[r²SCAN+rVV10] W2Ru5Ni (Amm2): volume = 13.6 Å³ per atom
[GGA-PBEsol] scheelite ZrGeO₄, biaxially strained by -1.5% in the (001) plane: energy relative to the unstrained cell = 7.304 meV/atom, mean in-plane stress, positive in tension = -7.279 GPa